First-principles data

- amorphous InGaZnO4 of low density (4.75 g/cm³), Ga atom (bonded to 4 O at 1.82 to 1.91 Å), defect-free, quenched sample 6: LAK on r2SCAN geometries (remark: such values missed their lab check; a learned potential made the glass) C_Q(⁷¹Ga) 16.8 MHz